DFT results

We ran r2SCAN meta-GGA on a complex of F replacing Te and a Cd vacancy (FTe–VCd) in cadmium telluride (charge +1, Cs symmetry, local vibrational mode: the highest of 2 found about its light atoms, an asymmetric Cd-F-Cd stretch) (remark: the structure may be metastable in r2SCAN) and found that its harmonic vibrational frequency is 362 cm^-1 and its ω_harm (64-site cell, 1 k-point) is 363 cm^-1.

We ran HSE06 hybrid DFT on Ir replacing Mg (IrMg) in tetragonal MgZnSe₂ (P-4m2, tetragonal) (alloy with an ordered atomic arrangement) and found that its nearest-neighbour Ir–Se distance, charge state +2 is 2.38 Å, its Ir off-site displacement, q = +2 is 0.02 Å, its nearest-neighbour Ir–Se distance, charge state +1 is 2.42 Å, its Ir off-site displacement, q = +1 is 0.02 Å, its nearest-neighbour Ir–Se distance, charge state -1 is 2.43 Å and its Ir off-site displacement, q = -1 is 0.41 Å.

When Al(CH₂CHCH₂)(CH₃)₂* → Al(CH₂CHCH₂)(CH₃)* + CH₃* on Al-terminated Ni₂Al₃(10-11) is calculated with rev-vdW-DF2, the Al-C bond length in the transition state (breaking bond) is 2.55 Å, the rigid-slab imaginary frequency at the first-order saddle point, given as a positive number is 87 cm^-1, the net charge on the adsorbate at the saddle point (Bader partitioning) is -2.24 e and the zero-point energy correction to the forward activation energy is -0.02 eV.

We ran LAK on r2SCAN geometries on a Ga atom (bonded to 4 O; 3.94 Å from the defect) at an O vacancy holding one H (charge -1; as H on metal; the missing O was bonded to 3 In; nearest metals In at 1.9 Å, In at 2.2 Å, In at 2.2 Å, Zn at 3.5 Å and Zn at 3.5 Å) in amorphous In-Ga-Zn oxide (In:Ga:Zn = 3:1:2) (remark: such values missed their lab check; a learned potential made the glass; it may ionize in a larger cell; metals trap two of the electrons, and in HSE06 such forms are almost never as stable as charge +1; includes a lasting rearrangement of the glass) and found that its nuclear quadrupole coupling constant C_Q of ⁷¹Ga is 8.6 MHz.

When GaAlAs₂ (P-4m2) doped with silicon to 6.8×10²⁰ cm⁻³ (6.25% of the aluminum sites) (atomically ordered alloy, neutral dopants on a regular lattice, r2SCAN cell of the dopant-free crystal, SOC off) is calculated with TASK on r2SCAN geometries (remark: not checked against measurements), the free-electron count per dopant is 1.

When the reaction Ni(CH2CHCH2)(Cp)* → Ni(CH2CHCH2)* + (Cp)* on Al/Ni-terminated NiAl(110) precovered with 12.8 Al per nm² (0.94 nm² cell) is calculated with optB88-vdW//rev-vdW-DF2 (remark: the same calculation in rev-vdW-DF2 missed its lab check on clean surfaces' barriers; the barrier may be far too high, as the path may not begin at the reactant's lowest pose; the saddle has no imaginary mode on a rigid slab; DFT didn't follow the whole path), the transition-state level on the energy profile, with the gas-phase reactant as zero is -1.01 eV.

When a normal Al-O bond in the near-interface region of Al₂O₃ on In-terminated InAs(001) (2.4 Å into the amorphous Al2O3 from interface 1, the upper cation-terminated (001) face of InAs against Al2O3, total charge 0, reaction: among the atoms of Al-O + H2, a step that breaks O-Al, O-Al, Al-O, Al-O, Al-O, Al-O and H-H and forms In-H, Al-O, Al-O, O-Al and O-H) is calculated with r2SCAN meta-GGA (remark: one path at one site in one model; a more direct path may be much lower; HSE06 and r2SCAN have different tops; not checked against measurements), the energy of the transition state with respect to the neutral site plus free H₂ is 1.47 eV.

We ran r2SCAN meta-GGA on Mo_Al at the Σ5 (210)[001] STGB of CsCl-type RuAl (Al substitutional site, 3.5 Å off the boundary plane, 1 solute/1.19 nm²) (remark: not checked against measurements) and found that its E_seg relative to a substitutional site in bulk RuAl (negative if bound) is 0.24 eV.

When the reaction O-SiH2(NEt2)* + H2O → O-SiH(NEt2)(OH)* + H2 (co-reactant's ligand exchange; following O-H* + SiH2(NEt2)2 → O-SiH2(NEt2)* + HNEt2; the grafted Si is bonded to one O of the surface) on low-cristobalite SiO₂(101) carrying 4.9 single (Q³) SiOH groups per 100 Å² (A_cell = 1.63 nm²) is calculated with transition-state theory on r2SCAN+rVV10 (remark: this method missed its lab check on barriers; a higher saddle may lie on the way), the base-10 logarithm of the forward reaction rate (s⁻¹ per vacant site) for the gaseous reactant at 1 Torr and 100 °C is -7.8, the base-10 logarithm of the forward reaction rate (s⁻¹ per vacant site) for the gaseous reactant at 1 Torr and 200 °C is -6.0, the base-10 logarithm of the forward reaction rate (s⁻¹ per vacant site) for the gaseous reactant at 1 Torr and 300 °C is -4.8, the base-10 logarithm of the forward reaction rate (s⁻¹ per vacant site) for the gaseous reactant at 1 Torr and 400 °C is -4.0, the log10 of the first-order rate constant in s⁻¹ for barrier crossing from the adsorbed state at 100 °C is -6.2 and the log10 of the first-order rate constant in s⁻¹ for barrier crossing from the adsorbed state at 200 °C is -2.4.

We ran r2SCAN meta-GGA on Cd diffusion by exchange with a vacancy in cubic Mo₃Al (Pm-3n, cubic) (substituting for Mo, as a complex with a vacant Mo site) (remark: not checked against measurements) and found that its binding energy of the solute–vacancy pair (positive values mean binding) is 1.57 eV.

We ran r2SCAN meta-GGA on an O atom (bonded to 4 Zn at 1.96 to 2.03 Å) in In-Zn-O in the amorphous phase (In:Zn at. ratio 1:5) (quenched, defect-free, sample ID 5) (remark: such values missed their lab check; a learned potential made the glass) and found that its ¹⁷O QCC (C_Q) is 2.45 MHz and its quadrupole asymmetry parameter η is 0.57.

When SiH(CH₃)₃* dissociation to Si(CH₃)₃* + H* on CH₃/Ru(0001) with 5.9 CH₃ species/nm² (slab cell with a surface area of 1.02 nm²) is calculated with harmonic transition-state theory on r2SCAN+rVV10//rev-vdW-DF2 (remark: the same calculation in rev-vdW-DF2 missed its lab check on clean surfaces' barriers; an adsorbed state may be short-lived; may be too fast, as any rise to the separated fragments isn't counted), the log10 k_fwd (s⁻¹) at 200 °C is 9.8, the log10 k_fwd (s⁻¹) at 300 °C is 10.0 and the log10 k_fwd (s⁻¹) at 400 °C is 10.2.

We ran HSE06 on r2SCAN geometries on an O atom (bonded to 3 In; 3.32 Å from the defect) at an O vacancy (charge +2; the missing O was bonded to 3 In; nearest metals In at 2.3 Å, In at 2.4 Å, In at 3.3 Å, In at 3.4 Å and In at 4.0 Å) in amorphous In2O3 (remark: such values missed their lab check; a learned potential made the glass; includes a lasting rearrangement of the glass) and found that its ¹⁷O QCC (C_Q) is 5.80 MHz.

When the step SiH₂I₂* → SiHI₂* + H* on Cl-precovered CsCl-type RuSi(110) (Ru/Si termination, 7.2 Cl nm⁻²) (slab cell with a surface area of 0.97 nm²) is calculated with harmonic transition-state theory on rev-vdW-DF2 (remark: this method missed its lab check on clean surfaces' barriers; the layer rearranges into a higher form than its reference, and a lower one may exist; an adsorbed state may be short-lived; the surface itself rearranges), the log10 k_fwd (s⁻¹) at 200 °C is 4.3, the log10 k_fwd (s⁻¹) at 300 °C is 5.7 and the log10 k_fwd (s⁻¹) at 400 °C is 6.8.

We ran HSE06 hybrid DFT on a complex of Al replacing Zr and Si replacing Zr (AlZr–SiZr) in monoclinic zirconia (charge 0, spin 1/2, about C1 symmetry, nucleus: Si with 4 O at 1.64 to 1.66 Å, part of the defect, 2.89 Å from the atom with the most spin) (remark: a lower, rearranged state exists) and found that its Voronoi atomic spin population ρ is -0.005 electrons, its integrated s spin density inside the atomic PAW sphere is -0.002 electrons, its p-projected spin magnetization within the atom's PAW sphere is -0.004 electrons and its d-orbital spin population in the atom's PAW sphere is 0.001 electrons.

We ran r2SCAN+rVV10 + harmonic transition-state theory on rescaled r2SCAN geometries and vibrations on P migration by the interstitial mechanism in IrSi (Pnma) (at rest P takes a site of Si and pushes that atom out, in the fastest direction, along [010]) (remark: not checked against measurements; the lowest interstitial has a host atom off its site, which may take a high barrier to reach; in the undisturbed crystal it would dissolve less, bind to vacancies more strongly and perhaps move faster; one saddle of the network is mostly a move of host atoms, with an assumed prefactor; one hop wasn't confirmed by a DFT saddle, so a barrier may be higher; most of the impurity would be trapped at vacancies, so a measured diffusivity would be lower) and found that its log10 diffusivity (m²/s, T = 100 °C) is -24.8, its log10 diffusivity (m²/s, T = 400 °C) is -17.0, its log10 diffusivity (m²/s, T = 800 °C) is -13.4, its Arrhenius activation energy E_a of diffusion at 400 °C is 1.29 eV and its base-10 logarithm of the Arrhenius prefactor for diffusion in m²/s at 400 °C is -7.3.

We ran r2SCAN-D4//ωB97X-D3(BJ) on the reactant complex of the gas-phase addition MoO2(acac)2 + BH3 → MoH(O)(BH2O)(acac)2 (singlet; acac: acetylacetonate) (remark: not checked against measurements) and found that its H − H(separated reactants) at 298 K is -97.8 kJ mol⁻¹.

We ran HSE06//r2SCAN+rVV10 on the reaction Cl(g) → Cl(surface) on GaN(10-10) surface carrying 6.1 adsorbed chlorine atoms per nm², with no adsorbates beforehand (0.99 nm² slab cell) (remark: not checked against measurements; a rebuilt layer, which a real surface needn't reach) and found that its average ΔE of reaction over the coverage range from zero to the present coverage is -2.68 eV.

When an unsupported 6-cation-layer ZrO₂ (001) slab cleaved from the monoclinic P21/c phase (2×1 cell with bare faces: 1 Sn substituted for Zr, 54 Å² cell, dopants in the central layers) is calculated with one-shot HSE06 on r2SCAN+rVV10 orbitals and geometries (remark: not checked against measurements), the solution energy (taking up rutile SnO2 and giving off monoclinic ZrO2) is 0.399 eV per Sn.

When a complex of Al replacing Si and B replacing C (AlSi–BC) in β-silicon carbide (most stable geometry for each charge state) is calculated with r2SCAN meta-GGA (remark: not checked against measurements), the lowest eigenvalue of the elastic dipole tensor in charge state 0 (positive for lattice expansion) is 1.6 eV, the intermediate eigenvalue of the elastic dipole tensor in charge state 0 (positive for lattice expansion) is 16.6 eV and the highest principal component of the elastic dipole tensor, P_max (charge state 0, positive for expansion of the host) is 16.6 eV.

We ran ωB97M-V//r2SCAN+rVV10 on the reaction O-H* + SiH3(NiPr2) → O-SiH3* + HNiPr2 (first ligand exchange) on α-Al₂O₃(0001), hydroxylated with 5.1 nm⁻² terminal OH and 5.1 nm⁻² bridging OH (in-plane supercell area 1.37 nm²) (remark: not checked against measurements) and found that its adsorption energy before reaction (negative if bound) is -0.76 eV, its E(separated products) − E(separated reactants) is -0.86 eV, its E_rxn with the gaseous product still adsorbed, relative to the separated reactants is -1.36 eV and its desorption energy E_des (gaseous product) is 0.50 eV.

We ran ωB97X-D3(BJ) on gaseous LaEt2(NH2) (name: amidodiethyllanthanum) and found that its lanthanum–carbon distance (centre to ligand) is 2.492 Å, its internuclear separation R(La–N) is 2.309 Å, its carbon–lanthanum–carbon angle is 117 ° and its angle C-La-N is 120 °.

We ran rev-vdW-DF2 on gaseous Ag3(C5HF6N2)3 in the saturated vapor over solid Ag3(C5HF6N2)3 (C5HF6N2 has SMILES FC(F)(F)c1cc(C(F)(F)F)[n-]n1) (P-1 molecular crystal, primitive cell of 2 formula units, disorder represented by an ordered model) (remark: this method missed its lab check on differences between like compounds; melting and decomposition are ignored; this method overstates metal-organics' vapor pressures, on average over tenfold; a very soft mode may overstate the entropy and pressure; this functional's sublimation energies depend on the pseudopotentials) and found that its mol. frac. at temp. where VP is 1 Torr is 1.

We ran rev-vdW-DF2 on the band of the symmetric C-H stretch of CH3 bonded to Si (3 modes per cell) at the reacting site after the step Ge-H* + SiMe3(NMe2) → Ge-SiMe3* + HNMe2 on H/Ge(100)-(2×1) at 1 ML coverage (one H on each dimerized Ge) (1.3 nm² per periodic cell) (remark: not checked against measurements; the product may have lower forms) and found that its I_IR per cell (E ⊥ surface) is 7.2 km/mol.